First-principles data

When an O atom (bonded to 3 In and 1 Zn at 2.07 to 2.20 Å) in amorphous In-Zn oxide (In:Zn = 5:1) (defect-free, quenched sample 1) is calculated with HSE06 on r2SCAN geometries (remark: such values missed their lab check; a learned potential made the glass), the quadrupole coupling C_Q of ¹⁷O is 4.07 MHz.